Computed values

HSE06 hybrid DFT gives the (110) surface of CuInCr4S8 (F-43m) (ending in S over CrS and CuInCr2S4, from the bulk band edges) an electron affinity of 4.46 eV.

HSE06 hybrid DFT gives a (10-10) slab of trigonal Tl2TiF6 (#164) (outermost layer Tl, subsurface F, from the bulk band edges) an electron affinity of 2.52 eV.

HSE06 hybrid DFT gives a (011) slab of orthorhombic Cs3HgBr5 (#62) (outermost layer Br, subsurface Br and Cs, from the bulk band edges) an electron affinity of 3.36 eV.

r2SCAN meta-GGA gives a (110) slab of orthorhombic CuInSeS (#24) (outermost layer Se, subsurface CuIn, from the bulk band edges) an electron affinity of 4.87 eV.

HSE06 hybrid DFT predicts that a (100) slab of orthorhombic Sr2MoO4 (#61) (outermost layer a half layer of O, subsurface Sr2MoO2, from the bulk band edges) has an electron affinity of 2.46 eV.

HSE06 hybrid DFT predicts that a (001) slab of tetragonal Ag3CuIn4Te8 (#81) (outermost layer a half layer of AgIn, subsurface 2 Te, AgIn, 2 Te and CuIn, from the bulk band edges) has an electron affinity of 4.18 eV.

r2SCAN meta-GGA gives a (11-1) slab of monoclinic Ba2NdBiO6 (#12) (outermost layer Ba2O, subsurface O, from the bulk band edges) (remark: 4f levels left out) an electron affinity of 1.78 eV.

r2SCAN meta-GGA gives a (01-12) slab of trigonal Ba3SrTa2O9 (#164) (outermost layer a half layer of O, subsurface Ta, from the bulk band edges) an electron affinity of 1.51 eV.